Computed values

orthorhombic Sr₂Zn₃O₅ (strontium zinc oxide) (Immm, orthorhombic) / MACE-MPA-0 (machine-learned potential) / cell volume per atom: 13.4 Å³ per atom
tetragonal tungsten digermanide (WGe₂) (I4/mmm, tetragonal), Zr_{W}, substitution level 1/9 / r²SCAN / unit cell dimension a: 3.341 Å / unit cell dimension c: 8.257 Å / ⟨d⟩ from the doped site to its 10 NNs: 2.774 Å / atomic volume change ΔΩ/Ω0: 2.017 %